First-principles data

Task: estimate the r²SCAN result for Ti3ZnO (P63/mmc).
Answer: density of states within about 0.2 eV of the Fermi level 0.857 states/eV per atom

Q: What does OFR2 give for Hf$_{2}$Zr$_{3}$NbN$_{6}$ (#187)?
A: The density of states within about 0.4 eV of the Fermi level is 0.296 states/eV per atom.

Q: What does DFT-LDA give for RuCuBi$_{2}$O$_{6}$ (#146) (under an applied pressure of 4 GPa) (remark: not the ground state)?
A: The computed band gap is 0.0 eV.

Task: estimate the HSE result for Rb$_{2}$CsTeH (#123).
Answer: formation energy -0.7 eV/atom